DFT results

DFT (r2SCAN) predicts that tetragonal Sr$_{2}$Sb [I4/mmm] has a density of 4.35 g/cm^3, a ΔE vs. competing phases of 31 meV/atom, a crystal binding energy relative to isolated atoms of 3.09 eV/atom and a DOS at E$_{F}$ of 0.28 per eV per atom.

LDA predicts that the diamond C(111) surface with 2/3 ML H and 1/3 ML CF$_{3}$ at a strain of −2.5% (remark: counted from the hydrogen-terminated face) has a change in surface stress of -4.74 N/m.

hybrid DFT (HSE06) gives Li4TiS4 [I222] a calculated smallest valence-to-conduction band separation at the same k-point of 3.57 eV.

DFT (r2SCAN) gives tetragonal SrYPd$_{6}$ [P4/mmm] a formation energy of -0.63 eV/atom.

DD-r²SCANH with spin-orbit coupling predicts that rhombohedral AlRhF$_{6}$ [R$\bar{3}$] has a DD-r²SCANH direct–fundamental gap difference E$_{g}$,dir − E$_{g}$ of 0.00 eV.

r²SCAN, against HSE06's band edges gives interstitial H in rhombohedral KLaS$_{2}$ [R$\bar{3}$m] a H$_{i}$ donor level below the CBM of 1.29 eV, an acceptor ionization energy of 2.22 eV and a deepest defect energy level (above the VBM or below the CBM, whichever is closer) of 1.29 eV.

The DFT code (rVV10) gives CAN-SiO$_{2}$ (445 K, 3 bar) (SF6 alone) a barrier to diffusion through the crystal of 0.849 RT.

r²SCAN+rVV10 predicts that TaS2I2 [P-1] has a cell volume per atom of 28.7 A^3/atom.